Bi2CaMgRb2 (#115)
functional: GGA-PBEsol
elastic constant C13: 11.62 GPa
elastic constant C33: 28.62 GPa
elastic constant C44: 7.52 GPa
Poisson's ratio (Hill average): 0.260
longitudinal speed of sound in a polycrystal: 2.646 km/s
transverse speed of sound in a polycrystal: 1.506 km/s

AsNb2P (#7)
functional: r2SCAN meta-GGA
lattice constant a: 4.809 Å
lattice constant b: 4.809 Å
lattice constant c: 6.281 Å
density: 7.218 g/cm³
mean distance to the nearest neighbour: 2.566 Å
β of the conventional cell: 112.5 °

AlN2Sc (#166), 5 GPa
functional: vdW-DF-cx
calculated smallest direct gap: 2.575 eV

S3TeW2 (#44)
functional: rVV10
remark: doubtful: the gap is so narrow that the bands may be inverted
mean electron effective mass: 0.45 m_e

Pt2S4Se2Sn (#156)
functional: DFT-LDA
remark: doubtful: it includes the strain energy of another functional's geometry
formation energy: -0.44 eV/atom

SrPdAu4 (Amm2)
functional: HSE06 hybrid DFT
calculated band gap: 0.00 eV

Co6Ni2PtTi3 (#12)
functional: GGA-PBEsol
net magnetic moment: 0.40 μB/atom

Sr2MgSb2 (Cmc21)
functional: HSE06 hybrid DFT
calculated band gap: 1.42 eV